Simulation summary

TaC in Fm-3m, Bi on Ta's site by RPBE on r²SCAN geometries (remark: not checked against measurements) → solution energy of Bi relative to bulk Bi and bulk Ta 7.65 eV
Cl-terminated Si(100)-(2×1) (one Cl per dimer atom), etch step (*Si)SiCl3 + H2O(g) → *SiH + SiCl3(OH)(g) (H2O breaking the last Si-Si back bond; once the site has reacted with 2 Cl2), simulation cell of 1.18 nm² by rev-vdW-DF2//r²SCAN+rVV10 (remark: not checked against measurements; includes the strain of a crowded layer; may include the relief of strain in an etched pit) → energy of the separated products relative to the separated reactants -2.74 eV, energy of the adsorbed products relative to the separated reactants -3.15 eV, desorption energy E_des of the volatile product 0.41 eV
cubic boron nitride in F-43m, no. 216, Ni replacing B at a full screw dislocation, b = 1/2⟨110⟩, line direction ⟨110⟩, lowest-energy core structure found, one defect per 10.2 Å of line by r²SCAN → shortest interatomic distance to Ni at the core in charge state -1 1.82 angstrom, Loewdin partial charge of the nickel atom at the dislocation core, for overall defect charge -1 1.18 e, m_Hirshfeld(Ni) at the dislocation core, q = -1 1.37 μB, distance of the lowest-energy site from the dislocation core centre, charge state -1 2.4 angstrom, excess Voronoi volume, in the undecorated dislocation core, of the lowest-energy site for defect charge -1 4.6 %
clean, distorted cubic TaN(100) surface, Cl atom (bonded to W, and to Ta of the surface; Cl-W 2.51 Å, Cl-surface Ta 2.46 Å; one of 2 alike) of intact adsorbed WCl5, coverage = 0.65/nm2 by r²SCAN ΔSCF on r²SCAN+rVV10 geometries (remark: its lab check passed, but had no case like this; the thin slab distorts; the surface is metastable, as it has a lower form; the slab is probably too thin, so it may be 0.4 eV off) → E_B(Cl 2p3/2) (E_F = 0, calibrated to one experimental line) 199.21 eV
B diffusion into the Nb(110) surface, B areal density 1.6 nm⁻², initial state: most stable surface site, final state: most stable subsurface site no deeper than 2.15 Å by BEEF-vdW on rescaled rev-vdW-DF2 geometries (remark: not checked against measurements) → overall classical barrier height (ZPE excluded) 0.67 eV
amorphous oxide of Ga and Zn in the atomic ratio 1:1, O atom (bonded to 1 Ga and 2 Zn; 3.66 Å from the defect) at an O vacancy holding one H (charge +1; as H on metal; the missing O was bonded to 1 Ga and 3 Zn; nearest metals Zn at 1.7 Å, Zn at 2.0 Å, Ga at 2.1 Å, Zn at 2.9 Å and Ga at 3.4 Å) by HSE06 on r²SCAN geometries (remark: such values missed their lab check; a learned potential made the glass) → NQCC C_Q for ¹⁷O 5.52 MHz
Ge(110), with one H on each top Ge atom, etch step (*Ge)GeH3 → *GeH + GeH2(g) (GeH2 leaving; once the site has reacted with 2 H2), 1.36 nm² cell by r²SCAN+rVV10 (remark: may include the relief of strain in an etched pit) → Δμ_⊥ per cell (outward positive, post-step minus pre-step surface, any gas product gone) 0.00 e Å
thermal ALD of Ni2Al3 on Al-terminated Ni2Al3(10-11) from Ni(dmap)2, then Al(N(CH3)2)3, then H2, doses: 10 Pa for 2 s then 100 Pa for 10 s then 100 Pa for 10 s, with 5 s purges, dmap: 1-dimethylamino-2-propoxide by a mean-field microkinetic model on RPBE//rev-vdW-DF2 (worse than guessing on published processes) (remark: this model missed its lab check; growth from the precursor alone may be false; the precursor already loosens a ligand as it lands; the model has no sink for the precursor's carbon, so any that stays limits growth; saturation is unsure, as dense layers rebuild the surface; no growth of Ni2Al3, with solid C favoured; that may be false, as this functional puts deposition too far uphill; a gap in growth may be false, as a full layer can jam in the model) → net growth per cycle of aluminum at a deposition temperature of 200 °C 0.00 atoms/nm², net growth per cycle of nickel at a deposition temperature of 200 °C 0.00 atoms/nm², net growth per cycle of aluminum at a deposition temperature of 300 °C 0.00 atoms/nm², net growth per cycle of nickel at a deposition temperature of 300 °C 0.00 atoms/nm²